Calculated properties

| Formula | Space group | Theory | Result | experimental value |
|---|---|---|---|---|
| rhombohedral CsKCl$_{2}$O$_{8}$ | R-3m | r2SCAN meta-GGA | in-plane electron effective mass m*$_{ab}$ 0.57 m₀; electron m* (∥ c) 0.59 m₀ | - |
| monoclinic AlAuCa$_{4}$ | P2$_{1}$/m | r2SCAN meta-GGA | R at λ = 450 nm 59 %; R at λ = 550 nm 62 %; R at λ = 633 nm 65 %; R at λ = 650 nm 65 % | - |
| rocksalt BaO | Fm-3m | r2SCAN+rVV10 | effective mass of electrons 0.50 m₀ | BaO (phase not stated): electron mass 0.86 m_e (500 to 700 K, polaron, Hall mobility) |
| Sc3CuZn2 | P4/mmm | r2SCAN meta-GGA | main component V$_{zz}$ of the EFG tensor at Cu -0.06 ×10²¹ V/m²; (V$_{xx}$ − V$_{yy}$)/V$_{zz}$ at the Cu site 0.00; Cu quadrupolar coupling constant C$_{Q}$ (absolute value) 0.344 MHz; highest NQR transition frequency for Cu 0.172 MHz; main component V$_{zz}$ of the EFG tensor at Zn -0.12 ×10²¹ V/m²; (V$_{xx}$ − V$_{yy}$)/V$_{zz}$ at the Zn site 0.00 | - |
| tetragonal In$_{2}$PdMg$_{8}$ | I4/mmm | r2SCAN meta-GGA | imaginary part of the dielectric constant due to interband transitions at 3 eV 6.9; imaginary part of the dielectric constant due to interband transitions at 5 eV 1.5 | - |
| tetragonal SnRh$_{2}$Sc$_{3}$ | P4/mmm | r2SCAN meta-GGA | shortest Sc–Rh bond length 2.76 Å; nearest-neighbour spacing d(Sn–Sn) 3.17 Å | - |
| orthorhombic C$_{5}$H$_{8}$N$_{2}$S | Cmcm | r2SCAN+rVV10 | hole effective mass along [001] 1.6 m₀; a-axis hole mass m$_{h}$,a 1.6 m₀; hole mass along the b-axis 4.4 m₀ | - |
| alpha-PbMgNa$_{2}$ | - | r2SCAN meta-GGA | imaginary part of the dielectric constant due to interband transitions at 3 eV 14; imaginary part of the dielectric constant due to interband transitions at 5 eV 3.1 | - |
| hexagonal Au$_{2}$Cu$_{3}$Sr | P6/mmm | r2SCAN meta-GGA | CIE L* 81; a* (CIELAB colour) 0.00; b* (CIELAB color) 7; CIELAB chroma C* 7 | - |
| Mn3Nb6O11 | P-3m1 | r2SCAN+U | total magnetic moment per atom 0.00 μ_B/atom | - |
| InSrBr₂Cl | P2₁/m, monoclinic | r2SCAN+rVV10 | VB1–VB2 splitting 0.22 eV | - |
| tetragonal TiBa$_{2}$Se$_{2}$S$_{2}$ | I4/mmm | r2SCAN+rVV10 | calculated minimum direct band gap 0.05 eV | - |